Simulation summary

According to r2SCAN on HSE06 geometries, substitutional F on the O site adjacent to substitutional F on the O site in HfZrO4 [Pc] (polar orthorhombic phase, Hf and Zr in alternate (001) planes, charge +1, spin 1/2, on the O site with 1 Hf and 2 Zr at a mean 2.11 Å and the O site with 2 Hf and 1 Zr at a mean 2.11 Å, about C1 symmetry, nucleus: Zr with 5 O at 2.13 to 2.22 Å and 2 F at 2.18 to 2.33 Å, with the most spin) (remark: hardly checked against measurements for such a metal; this charge is never the stable one; the orbital term is left out, and may be large; the isotropic part lacks core polarization; in a test radical the isotropic part was over 25% off the all-electron value) has a ⁹¹Zr anisotropic hyperfine coupling constant b (A∥ = a + 2b) of -18.6 MHz.

At the HSE level, substitutional La on the Zr site adjacent to substitutional Nb on the Zr site in baddeleyite (ZrO2) (charge -1, spin 1/2, about C1 symmetry, nucleus: Zr with 7 O at 2.06 to 2.27 Å, 3.4 Å from the atom with the most spin) (remark: hardly checked against measurements for such a metal; the isotropic part lacks core polarization) shows a ⁹¹Zr anisotropic hyperfine coupling constant b (A∥ = a + 2b) of -0.51 MHz.

At the DD-PBE0 on HSE06 geometries level, substitutional Zr on the Hf site adjacent to substitutional Zr on the Hf site in m-HfO2 (charge -1, spin 1/2, about C1 symmetry, nucleus: Zr with 7 O at 2.10 to 2.27 Å, part of the defect, 3.29 Å from the atom with the most spin) (remark: hardly checked against measurements for such a metal; the orbital term is left out, and may be large; the isotropic part lacks core polarization) shows a ⁹¹Zr anisotropic hyperfine coupling constant b (A∥ = a + 2b) of -9.61 MHz.